According to transition-state theory on optB88-vdW//r²SCAN+rVV10, the reaction Hf(NMe2)4 → C8H23HfN4* + H* (by C-H scission; Hf(NMe2)4 = tetrakis(dimethylamido)hafnium) at a full inhibitor layer of aniline (bound by aniline → C6H6N* + ½ H2; 2.7 per nm²), less one molecule per cell, on bare W(110) (1.48 nm² cell, gas at 10 Pa) (remark: not checked against measurements; with estimated vibrations) has a base-10 logarithm of the unimolecular rate constant from the adsorbed state in s⁻¹ at 250 °C of 2.5.
According to transition-state theory on rev-vdW-DF2//r²SCAN+rVV10, the reaction Hf(MeCp)2Me2 → C14H19Hf* + H* (by C-H scission; Hf(MeCp)2Me2 = dimethylbis(methylcyclopentadienyl)hafnium) at a full inhibitor layer of aniline (bound by aniline → C6H6N* + ½ H2; 1.9 per nm²), less one molecule per cell, on bare Ru(0001) (1.57 nm² cell, gas at 10 Pa) (remark: not checked against measurements; with estimated vibrations) has a base-10 logarithm of the unimolecular rate constant from the adsorbed state in s⁻¹ at 250 °C of 8.6, a common logarithm of the rate coefficient for the reverse process (per second) at 250 °C of 11.3 and a decadic logarithm of the reaction probability per incident molecule at 250 °C of 0.0.
At the transition-state theory on rev-vdW-DF2//r²SCAN+rVV10 level, the reaction RuCpEt(CO)2 → RuC9H10O2* (in which its C bonds to the surface's N; RuCpEt(CO)2 = dicarbonyl(cyclopentadienyl)(ethyl)ruthenium) on clean TiN(100) surface (supercell area 1.16 nm², p_gas = 10 Pa) (remark: this method missed its lab check on sticking probabilities; the saddle may be that of another motion) shows a base-10 logarithm of the unimolecular rate constant from the adsorbed state in s⁻¹ at 250 °C of 4.6.
At the transition-state theory on HSE06-D3(BJ)//r²SCAN+rVV10 level, the reaction O-H* + HfCp(NMe2)3 → O-Hf(C5H5)(NMe2)2* + HNMe2 (HfCp(NMe2)3 = (cyclopentadienyl)tris(dimethylamido)hafnium) at a full inhibitor layer of 1,2,4-triazole (bound by triazole + OH* → C2H2N3* + H2O; 4.2 per nm²) on amorphous HfO2 with 6.7 OH per nm² (1.19 nm² cell, gas at 10 Pa) (remark: not checked against measurements; a surface atom is drawn up, over an unknown barrier; from a constrained structure, not a true saddle; one patch of a glass that a learned potential made; with estimated vibrations) shows a base-10 logarithm of the unimolecular rate constant from the adsorbed state in s⁻¹ at 250 °C of -11.5.
According to transition-state theory on HSE06-D3(BJ)//r²SCAN+rVV10, the reaction O-H* + Ru(EtCp)2 → O-Ru(EtCp)* + EtCpH (Ru(EtCp)2 = bis(ethylcyclopentadienyl)ruthenium) at a full inhibitor layer of phenol (bound by phenol + OH* → C6H5O* + H2O; 4.1 per nm²), less one molecule per cell, on amorphous SiO2 surface with an OH density of 4.1 nm⁻² (supercell area 1.45 nm², p_gas = 10 Pa) (remark: not checked against measurements; from a constrained structure, not a true saddle; one patch of a glass that a learned potential made; the slab has a lower form; with estimated vibrations) has a base-10 logarithm of the unimolecular rate constant from the adsorbed state in s⁻¹ at 250 °C of -50.8.
According to transition-state theory on optB88-vdW//r²SCAN+rVV10, the reaction [C2H3O2]* + HfCp(OMe)3 → OMe* + [C2H3O2]Hf(C5H5)(OMe)2* (HfCp(OMe)3 = (cyclopentadienyl)trimethoxohafnium) at a full inhibitor layer of acetic acid (bound by AcOH → C2H3O2* + ½ H2; 6.7 per nm²) on bare Cu(111) (1.48 nm² cell, gas at 10 Pa) (remark: not checked against measurements; a higher saddle may lie on the way; a surface atom is drawn up, over an unknown barrier; from a constrained structure, not a true saddle; with estimated vibrations) has a base-10 logarithm of the unimolecular rate constant from the adsorbed state in s⁻¹ at 250 °C of -7.5.